Q: What does r2SCAN+rVV10 give for the reaction SnCl3* → SnCl2* + Cl* (decomposition of an adsorbed fragment; the group's Cl moves to a surface Si atom that is three or more bonds from its site, and its Sn atom bonds to a surface Si atom that is three or more bonds from its site) at neighbouring atoms of two dimers in one row (Si-SnCl3 and Si-Cl) on otherwise bare Si(001)-2×1 (2.36 nm² surface cell) (remark: a state with two lone dangling bonds may have a lower, spin-polarized form; the surface rearranged as it relaxed)?
A: The final-state Cl–Si bond length (new bond) is 2.08 Å and the final-state Sn–Si bond length (new bond) is 2.96 Å.